| crystal | space group | functional | N(E$_{F}$) [per eV per atom] |
|---|---|---|---|
| LaYRh$_{2}$Ge$_{4}$ | No. 71 | DFT-r2SCAN | 0.32 |